{"formula": "orthorhombic FeGeSi", "sg": "#65", "case": "(001)-plane biaxial strain: -1%", "xc": "DFT-PBEsol", "computed electronic band gap [eV]": 0.00}
{"formula": "cubic AgF3Rb", "sg": "#221", "case": "+1% axial strain in the [111] direction", "xc": "DFT-r2SCAN", "density of states N(E) averaged over approximately EF ± 0.2 eV [states/eV per atom]": 0.283, "ΔE vs. the undeformed cell [meV/atom]": 0.233, "uniaxial stress (+ tensile, − compressive) [GPa]": 0.459}
{"formula": "monoclinic C3NbTaV", "sg": "#12", "case": "C2/m-ordered, unlike-pair fraction 67%", "xc": "DFT-r2SCAN", "cell volume per atom [Å3/atom]": 10.5}
{"formula": "rock-salt ZnS", "sg": "Fm-3m", "expt.": "ZnS (cubic, F-43m): shear modulus 33 GPa (polycrystal, 293 K); ZnS (phase not stated): Young's modulus 76 GPa; ZnS (sphalerite, F-43m): Poisson's ratio 0.29 (CVD material)", "xc": "DFT-PBEsol", "GH [GPa]": 50.45, "Young's modulus (Voigt–Reuss–Hill average) [GPa]": 129.6, "C11 [GPa]": 161.2, "C12 [GPa]": 69.35, "C44 [GPa]": 53.72, "Poisson's ratio (Hill)": 0.284}